DFT results

crystal; case; functional; remark; result
H2O* → OH* + H* on Ir(211) precovered with 14.6 F/nm²; slab cell with a surface area of 1.09 nm²; harmonic transition-state theory on rev-vdW-DF2; "this method missed its lab check on clean surfaces' barriers; the layer has a lower arrangement that the search missed; the barrier may be too high, as the path starts above the reactants' lowest state; the layer rearranges into a higher form than its reference, and a lower one may exist"; "log10 of the forward rate constant in s⁻¹ (200 °C) -13.0; log10 of the forward rate constant in s⁻¹ (300 °C) -8.4; log10 of the forward rate constant in s⁻¹ (400 °C) -5.2; log10 of the reaction probability per collision from the gas (300 °C, if the layer doesn't block it) -9.3"
reaction Rh(CH3C(O)CHC(CH2)O)(cod)* → Rh(cod)* + CH3C(O)CHC(CH2)O* on Rh(100); cod: 1,5-cyclooctadiene; harmonic transition-state theory on rev-vdW-DF2; "this method missed its lab check on barriers; a bond is so stretched that an adsorbate may be little more than its pieces; the saddle has no imaginary mode on a rigid slab; the barrier may be too low, as DFT didn't follow the whole path"; "log10 of the forward rate constant in s⁻¹ (200 °C) 8.1; log10 of the forward rate constant in s⁻¹ (300 °C) 8.9; log10 of the forward rate constant in s⁻¹ (400 °C) 9.4"